The reaction F* + H* → HF(g) (recombinative desorption) at the two atoms of one dimer (Ge-F and Ge-H) on otherwise Cl-terminated Ge(001)-(2×1) (surface supercell of 2.56 nm²) was studied in r2SCAN+rVV10, where its F-H distance at the transition state (a bond that the reaction forms) equals 1.23 Å, its Ge-H distance at the transition state (a bond that the reaction breaks) equals 1.82 Å, its Ge-F distance at the transition state (a bond that the reaction breaks) equals 1.97 Å and its lower bound on the transition state's imaginary frequency equals 1116 cm-1.